At the r²SCAN level, β-HfB2O5 shows a static dielectric constant of 10.9.
According to the study of adsorption in HSE06 (starting from r2SCAN's structures), a (100) slab of gallium vanadate (I-4) has an adsorption energy of H by HSE06 of -0.36 eV.
At the rev-vdW-DF2 level, the calcium zinc lead arsenide CaZnPbAs2 (R3m) shows a net magnetic moment of 0.00 μB/atom.
At the r²SCAN level, La4Y2O9 (C2/m) shows a net magnetic moment of 0.00 μB/atom.
At the r2SCAN+rVV10 level, CsAl6O2N5 (I-42m) shows a calculated least direct gap of 2.57 eV.
At the r²SCAN level, Y2AsN (Pnma) shows a density of 5.43 g/cm³, an energy above competing phases of 136 meV/atom and a cohesive energy of 5.73 eV/atom.
At the r²SCAN level, the iron gallium boride Fe2GaB2 (I41/amd) shows a volume of 9.1 Å³/atom.
At the r²SCAN level, LaLu3Cr6O24 (P-1) shows a bulk modulus of 71 GPa.
At the an estimate of Ce³⁺'s light (r2SCAN+U ΔSCF and a learned potential's force constants, scaled to measurement) level, Rb2NaGdH6 (Fm-3m) shows an estimated energy of Ce³⁺'s 5d-4f emission of 1.90 eV.
According to PBEsol, the lanthanum titanium rhenium germanide La16Ti15ReGe16 (I-42m) has a calculated band gap of 0.00 eV.
According to r2SCANh, Bi3HfGeTa11O36 (P1) has a volume of 12.4 Å³/atom.
According to HSE06, Zn4Be6Ge3Si7N20 (P21) has an assured density-of-states mass of the electrons in HSE06 of 0.63 mₑ and a least vertical distance from the electrons' band to the next, near its edge, in HSE06, up to 5 eV of 0.40 eV.
At the r2SCAN+rVV10 level, Na4P2Se6 (C2/m) shows a formation energy of -0.84 eV/atom.
According to r2SCAN+rVV10, ZnGa3As3Te (R3m) has a calculated least direct gap of 0.76 eV.
According to DD-r2SCANH with spin-orbit coupling, CaYGaGeO6 (Pm) has an excess of the least direct gap over the band gap by DD-r2SCANH of 0.12 eV.
According to PBEsol, the (221) surface of FeNb2O3 (P4/mmm) has a work function of 4.43 eV.